- K2NiF4-type ZrBa<sub>2</sub>O<sub>4</sub>, p-type carriers: r2SCAN+SOC Seebeck coefficient at 900 K and a carrier concentration of 1e+18 cm⁻³ 833 μV/K, Seebeck coefficient at 900 K and a carrier concentration of 1e+19 cm⁻³ 635 μV/K, Seebeck coefficient at 900 K and a carrier concentration of 1e+20 cm⁻³ 437 μV/K, Seebeck coefficient at 900 K and a carrier concentration of 1e+21 cm⁻³ 241 μV/K